Simulation summary

PBE+D3(BJ) run on WS2 (tungsten sulfide), freestanding sheet, 2L, parallel orientation, S eclipsing S finished: calculated smallest direct gap = 1.913 eV